compound  space group  case  functional  remark  result
beta-InSe  P6_3/mmc, no. 194  biaxially strained by +1% in the (0001) plane  PBE+D3(BJ)  -  εzz (z normal to the (0001) plane) -0.689 %
Ti2AgCu intermetallic  P4mm, no. 99  biaxially strained by +0.75% in the (001) plane  PET-OMat-S (machine-learned potential)  -  atomic volume 15.8 Å³ per atom
Cu3Mn intermetallic  Pmmm, no. 47  biaxially strained by +1.5% in the (001) plane  PET-OMat-S (machine-learned potential)  doubtful: it relaxed to a cell whose proportions differ from the given one's by over 8%  strain energy 2.746 meV/atom; average in-plane stress (tensile positive) 2.381 GPa
MgSb2TiS6  R3  -  PET-OMat-S (machine-learned potential)  -  c44 16.66 GPa
hexagonal GeSb2Te4  R-3m, no. 166  -  LDA (VWN)  -  density of states N(E) averaged over approximately EF ± 0.2 eV 0.299 states/eV per atom
CuCd2ZnO4  Pm  -  SevenNet-0 (machine-learned potential)  -  heat of formation -0.95 eV per atom
Ta2CoAl  Pmmm  -  PBEsol  doubtful  mean Fermi speed 3.158 10⁵ m/s
ruthenium niobium oxide (RuNbO4)  Cmmm, no. 65  using the VNbO4 cell parameters  PBEsol  -  net magnetization 0.14 μB/atom